Simulation summary

Formula & System & Functional & Remark & Result \\
\hline
H/Ge(110) surface, H-covered everywhere but the reaction site & reaction Si2H5* → SiH* + SiH4(g) (elimination from an adsorbed fragment; the group's SiH3 leaves with one of its own H atoms) at two bonded surface atoms (Ge-Si2H5 and Ge-H), A = 1.36 nm² per surface cell & HSE06-D3(BJ)//r2SCAN+rVV10 & not checked against measurements & activation barrier 1.73 eV; reverse barrier (from the adsorbed products) -0.03 eV; overall barrier (largest rise from any state to a later one, desorption included) 2.08 eV \\
amorphous Al2O3 with 7.2×10¹⁴ OH/cm² & reaction [C5H7O2]* + Ru(EtCp)2 → EtCp* + [C5H7O2]Ru(EtCp)* (Ru(EtCp)2 = bis(ethylcyclopentadienyl)ruthenium) at a full inhibitor layer of acetylacetone (enol) (bound by Hacac + OH* → C5H7O2* + H2O; 3.6 per nm²), A = 1.11 nm² per cell & ωB97M-V//r2SCAN+rVV10 & not checked against measurements; a surface atom is drawn up, over an unknown barrier; crowded by its periodic images; from a constrained structure, not a true saddle; one patch of a glass that a learned potential made; the slab has a lower form & activation barrier (from the adsorbed state) 4.47 eV \\